r2SCAN meta-GGA predicts that Ti₂MoNi (P4/mmm) has a Ti 3d projected DOS at the Fermi level (states/eV per Ti atom) of 0.58, a Mo 4d projected DOS at the Fermi level (states/eV per Mo atom) of 0.54 and a Ni 3d projected DOS at the Fermi level (states/eV per Ni atom) of 0.45.